Simulation summary

Formula & System & Functional & Remark & Result \\
\hline
bare Pt(111) & reaction RuO4 → RuO3* + O*, 1.07 nm² cell & r²SCAN+rVV10 & not checked against measurements; its electronic state is in doubt & reaction energy (from the separated reactants to the adsorbed products) -2.40 eV \\
splitting of an adsorbed CN species into atomic C and atomic N, both adsorbed on Ir(211) & - & RPBE//rev-vdW-DF2 & not checked against measurements & reaction energy (each species adsorbed separately) -0.27 eV \\
bare W(110) & reaction AlCl3 → AlCl2* + Cl*, 1.13 nm² cell & RPBE//r²SCAN+rVV10 & not checked against measurements & reaction energy (from the separated reactants to the adsorbed products, with the surface annealed) -1.58 eV \\
SiO$_2$(101) (α-cristobalite, 4.9 Si-H/nm²) & reaction Si-H* + BuSH → Si-SBu* + H2 (BuSH = butanethiol), 1.63 nm² cell & ωB97M-V//r²SCAN+rVV10 & not checked against measurements & reaction energy (from the separated reactants to the adsorbed products) -0.78 eV; reaction energy (from the separated reactants to the separated products) -0.75 eV; desorption energy of the gaseous product 0.03 eV \\
sp²-bonded amorphous BN & reaction B-N + H2 → B-H + H-N of one molecule with one B-N bond, at one 1.44 Å bond picked as typical, with the attacked B bonded to 3 N, and the leaving N to 3 B at angles of 110° and 119° to the bond & r²SCAN+rVV10 & this method missed its lab check on reaction energies; the glass is a bond-switching model & reaction energy (from the free gas and the empty glass, negative if favourable) 0.45 eV \\
the reaction Al(CH3)2Br* → Al(CH3)2* + Br* on Al-terminated Al3Ta(110) & - & RPBE//rev-vdW-DF2 & this method puts whole depositions too far uphill & reaction energy (each species adsorbed separately) 0.23 eV \\
elementary step Ru(OH)F₄* + H* → RuF₄* + H₂O* on Ru(0001) & - & RPBE//rev-vdW-DF2 & this method puts whole depositions too far uphill & reaction energy (each species adsorbed separately) 0.27 eV \\
the reaction PhMe* + O* → cyclo[C(CH2)CHCHCHCHCH]* + OH* on Mo(110) & - & optB88-vdW//rev-vdW-DF2 & not checked against measurements & reaction energy (each species adsorbed separately) 0.45 eV \\